[r²SCAN] CuAu-type InGaAs2, oxygen-for-arsenic substitution, In and Ga in alternate (001) planes (the real alloy is mostly random), charge +1, Cs symmetry: O-Ga bond distance at the defect in the 64-site cell with one k-point = 1.944 Å, total spin moment m_spin = 0 Bohr magnetons
[r²SCAN on r²SCAN+rVV10 geometries] vitreous Si4O5N2, reaction Si-N + H2O → Si-OH + H-N of one molecule with one Si-N bond, at one 1.73 Å bond picked as typical, with the attacked Si bonded to 2 O and 2 N, and the leaving N to 3 Si at angles of 131° and 131° to the bond (remark: the same calculation in r2SCAN+rVV10 missed its lab check on reaction energies; a learned potential made the glass; the attacked bond doesn't fully break): energy change on reaction, starting from the free gas and the gas-free glass (negative when favoured) = 0.43 eV
[r²SCAN+rVV10] free-standing (112) slab of tetragonal (P42/nmc) ZrO2 with 8 cation layers, indexed on a 3.6 × 3.6 × 5.2 Å cell, with 1 NH3 taken up on each face per 37 Å² cell (remark: not checked against measurements; it may have no barrier to the lower form; only metastable): longitudinal surface stress along the 5.08 Å edge of the surface cell (negative if compressive) = -1.65 N/m, surface stress σs perpendicular to the 5.08 Å cell vector (negative if compressive) = 2.57 N/m, magnitude of the surface stress fxy (x along the 5.08 Å cell edge) = 0.52 N/m
[r²SCAN+rVV10] otherwise H-covered Si(110), reaction Ge2H6(g) → Ge2H5* + H* (dissociative adsorption) at two bonded surface atoms (bare Si and bare Si), 1.25 nm² cell: R(Ge-Si) in the transition-state geometry, new bond = 2.97 Å, R(H-Si) in the transition-state geometry, new bond = 1.88 Å, R(Ge-H) in the transition-state geometry, bond broken = 1.74 Å, lower bound on the TS imaginary frequency = 498 cm^-1
[r²SCAN+rVV10] RuCp2 adsorbed on amorphous SiO2 with 4.1 F per nm², coverage 0.69 per nm², intact (remark: one small patch, and a learned potential made the glass; the surface is metastable, as it has a lower form): surface distortion energy = 0.01 eV, adsorbate contribution to the deformation energy = 0.01 eV, adsorbate-surface interaction energy relative to the deformed fragments = -0.62 eV, nonlocal dispersion component of E_ads = -0.48 eV
[r²SCAN-D4/SMD//B3LYP-D4 with no outer waters] aqueous conversion of [Zn(N2H4)(H2O)5]²⁺ (octahedral, singlet, ligand bound by 1 amine N) to [Zn(N2H4)(H2O)4]²⁺ (trigonal bipyramidal, singlet, ligand bound by 1 amine N), balanced by liquid water; ligand, in any protonation state: hydrazine (remark: not checked against measurements): standard Gibbs free energy change at 25 °C = 10.7 kJ/mol
[r²SCAN+rVV10] single Co adatom on Co(0001) with 25% of the surface-layer atoms replaced by Zn (remark: this method missed its lab check on metal adatoms; the added element's arrangement is assumed): ΔE_ads from the free atom (negative = exothermic) = -3.826 eV
[ωB97X-D3(BJ)] gaseous Ga(vinyl)⁻, doublet, anion of: vinylgallium (remark: more diffuse functions might bind the anion more; the ion is at best metastable): Ga–C distance (center to ligand) = 2.040 Å
[r²SCAN+rVV10] hydrogenated a-SiC containing 42 atom % H (Si40C44H60 supercell), reaction Si-CH3 + H2O → Si-OH + CH4 of one molecule with one Si-CH3 bond, at one 1.88 Å bond picked as typical, with the attacked Si bonded to 4 C, and the leaving C to 3 H and 1 Si at angles of 106°, 108° and 120° to the bond, in the product (remark: the glass is a bond-switching model): Bader atomic charge Q of the attacked silicon centre = 2.92 e, Bader charge on the O atom of the molecule = -1.45 e
[B3LYP-D4/C-PCM] the aqueous cleavage of the P-O bond of [PH(O)(OH)-OPH(O)2]⁻ by water, 3 further explicit waters, in pure water, direct path with no adduct (remark: this method missed its lab check): ΔG at 25 °C from the lower to the upper of the two points defining the ωB97M-V barrier = 104.2 kJ/mol
[LDA on r²SCAN geometries] osmium in P63/mmc, (0001) I1 intrinsic stacking fault, under 3% compressive strain along the plane's normal, counting the work against that constant stress (remark: not checked against measurements): planar fault energy = 527 mJ/m²
[scalar-relativistic r²SCAN] isolated system of one neutral sodium atom and one neutral rhenium atom, lowest electronic state found, classical scattering by the repulsive part of the potential, by centre-of-mass energy (remark: not checked against measurements): diffusion cross-section Q⁽¹⁾ at E = 100 eV = 3.63 Å², diffusion cross-section Q⁽¹⁾ at E = 300 eV = 2.14 Å², diffusion cross-section Q⁽¹⁾ at E = 1000 eV = 1.10 Å², diffusion cross-section Q⁽¹⁾ at E = 3000 eV = 0.553 Å²
[r²SCAN] c-indium oxide, chromium-for-indium substitution, on the In site with 6 O neighbours at a mean 2.19 Å, net spin 2 μB at charge +1 and 3 μB at charge 0, in a metastable form at charge 0 (remark: such barriers missed their lab check, and real ones can be far lower): classical barrier for electron capture at charge state +1 (configuration-coordinate diagram) = 0.05 eV
[r²SCAN-D4/SMD//B3LYP-D4 with no outer waters] the aqueous conversion of [Sr(H2O)9]²⁺ (tricapped trigonal prismatic, singlet) to [Sr(H2O)8]²⁺ (square antiprismatic, singlet), balanced by liquid water (remark: not checked against measurements): standard Gibbs free energy change at 25 °C = 2.9 kJ/mol
[r²SCAN] c-boron nitride, oxygen-for-nitrogen substitution, net spin 0 μB at charge +1 and 1 μB at charge 0 (remark: one charge is never the lowest (negative U); from an extrapolated curve; such values missed their lab check): energy released on relaxing charge state 0 from the equilibrium geometry of charge state +1 to its own = 0.82 eV, Huang-Rhys parameter for charge state 0, from the relaxed geometry of charge state +1 = 12
[rev-vdW-DF2//r²SCAN+rVV10] rearranged model of amorphous InGaZnO4 with OH termination in which bromine replaces 6.9 OH groups per square nanometer, reaction OH(surface) + 1/2 Br2(g) → Br(surface) + 1/2 O2(g) + 1/2 H2(g), 1.16 nm² cell (remark: not checked against measurements; a rebuilt layer, which a real surface needn't reach; one patch of a glass that a learned potential made): average reaction energy from zero to this coverage = 1.47 eV
[LAK on r²SCAN geometries] amorphous ternary oxide containing gallium and zinc in a mole ratio of 1 to 1, O atom (bonded to 1 Ga and 3 Zn; 2.70 Å from the defect) at an O vacancy (charge 0; the missing O was bonded to 2 Ga and 2 Zn; nearest metals Ga at 1.4 Å, Ga at 1.6 Å, Zn at 2.3 Å, Zn at 2.8 Å and Zn at 2.9 Å) (remark: such values missed their lab check; a learned potential made the glass): electric quadrupole coupling constant C_Q of the O-17 nucleus = 2.26 MHz
[r²SCAN ΔSCF] amorphous ternary oxide containing gallium and zinc in a mole ratio of 1 to 5, O atom (neighbours Zn at 1.92 Å (which has 4 O), Zn at 1.93 Å (3 O), Zn at 2.00 Å (4 O), Zn at 2.03 Å (3 O); 2.46 Å from the defect) at an O vacancy holding one H (charge +1; as H on metal; the missing O was bonded to 4 Zn; nearest metals Zn at 1.7 Å, Zn at 2.1 Å, Zn at 2.7 Å, Zn at 2.7 Å and Ga at 3.2 Å) (remark: not checked against measurements; a learned potential made the glass; without the cell's charged background, about 0.2 eV higher per unit of positive charge): oxygen 1s core-level binding energy minus its mean value in the film without defects = 0.44 eV
[rev-vdW-DF2 with HSE06 band edges] YAG (Y3Al5O12) in Ia-3d, P on O's site, with the pure elements as reservoirs (remark: not checked against measurements): energy of defect formation with the Fermi level at the gap centre = 8.45 eV, lowest-formation-energy charge state at midgap = 1 e
[rev-vdW-DF2] Zr adatom on a freestanding 2H-MoS2 monolayer (remark: the same atoms are lower as another defect; such values missed their lab check): charge-state transition level (1+/0) referenced to the VBM = 0.69 eV, charge-state transition level (1+/0) under the CBM = 1.04 eV, defect level ε(+1/0) with respect to the vacuum level = -5.47 eV, charge-state transition level (0/1-) referenced to the VBM = 1.98 eV, charge-state transition level (0/1-) under the CBM = -0.25 eV, defect level ε(0/-1) with respect to the vacuum level = -4.18 eV
[dielectric-dependent range-separated hybrid r²SCAN] Te_Mo defect in a free-standing 2H-MoTe2 monolayer (remark: such values missed their lab check): charge-state transition level (0/1-) referenced to the VBM = 1.07 eV, charge-state transition level (0/1-) under the CBM = 0.83 eV, defect level ε(0/-1) with respect to the vacuum level = -4.33 eV
[rev-vdW-DF2] NH3 adsorbed on Ru(0001) precovered with 2.9 tmm per nm², 1.02 nm² cell, tmm: trimethylenemethane: q_ads (Bader) = 0.12 e, work function change upon adsorption, ΔΦ = -0.32 eV, top harmonic vibrational frequency of the adsorbed species = 3444 cm^-1
[RPBE//rev-vdW-DF2] Ti(HN(CH3)2)(N(CH3)2)(NH2) adsorbed on N/Ti-terminated TiN(100) (remark: the same calculation in rev-vdW-DF2 missed its lab check): energy of formation from Ti(s), CH4(g), NH3(g) and H2(g) = 3.68 eV
[LC-ωPBE-D3(BJ)/SMD//B3LYP-D4] cleavage of the Si–N bond of Si(NH2)2-NH in cyclic Si(NH2)2NH(SiH2NH), a cluster model for silicon nitride, by aqueous OH⁻, 3 further explicit waters, etchant at 1 mol/L, associative path (remark: this method missed its lab check; the change with temperature is unreliable; ωB97M-V's Si-N barriers are far below those from measured etch rates): per-bond log10 TST rate (rate in s⁻¹) for 1 M etchant at T = 80 °C = 2.2